DFT results

One impact of a neutral 25 eV F atom on self-supported h-BN sheet one atomic layer thick (incident along the normal, aimed at a point 0.1 Å from the highest B atom, on a line that passes 0.10 Å from B at the top and 1.38 Å from N at the top, slab at 0 K) was studied in r2SCAN molecular dynamics (remark: one trajectory, not a mean), where its max. F depth relative to the highest host atom (positive below, negative above) equals -0.82 angstrom, its closest approach d_min of the incident particle to any B atom equals 0.92 angstrom, its closest approach d_min of the incident particle to any N atom equals 1.70 angstrom, its largest recoil energy imparted to any one boron atom of the target equals 15.61 eV and its largest recoil energy imparted to any one nitrogen atom of the target equals 2.50 eV.